[r2SCAN+rVV10] LaRu2Ge2 in I4/mmm: highest plasma frequency of any direction = 5.39 eV, difference between the highest and the lowest plasma frequency = 2.21 eV